free-standing Hf0.5Zr0.5O2 slab (parent phase: monoclinic P21/c, orientation: (100), cation layers: 6), alternating planes of hafnium and zirconium, 1 by 2 cell, pristine surfaces | one-shot HSE06 on r2SCAN+rVV10 orbitals and geometries (remark: not checked against measurements; the k-mesh can miss a band edge) | electron affinity (from the bulk band edge, mean of both faces) 3.12 eV
polar o-phase (Pca21) HfO2 (001) film with 6 layers of metal ions and vacuum on both sides, polar c axis, 1×2 supercell, 3 F⁻ adsorbed on the positive surface and as many O replaced by F on the negative surface per 52 Å² cell | HSE06 on r2SCAN+rVV10 geometries (remark: not checked against measurements; it may have no barrier to the lower form; only metastable; the k-mesh can miss a band edge) | electron affinity (from the bulk band edge, polarization's positive face) 2.35 eV | electron affinity (from the bulk band edge, polarization's negative face) 2.93 eV
polar o-phase (Pca21) ZrO2 (101) film with 6 layers of metal ions and vacuum on both sides, polar along c, each face carrying 3 H2O per 37 Å² cell, with 1 H⁺ fewer on the positive face and 1 more on the negative face | r2SCAN+rVV10 (remark: not checked against measurements; sensitive to the arrangement of H; the k-mesh can miss a band edge) | electron affinity (from the bulk band edge, polarization's positive face) 2.33 eV | electron affinity (from the bulk band edge, polarization's negative face) 1.09 eV